DFT results

Compound & Space group & Method & Bulk modulus B$_{0}$ [GPa] \\
\hline
Pd$_{3}$In$_{2}$Ge & P6/mmm & DFT-HSE06 & 111 \\
Pd$_{2}$Ga$_{3}$ & P$\bar{3}$m1 & DFT-PBEsol & 122 \\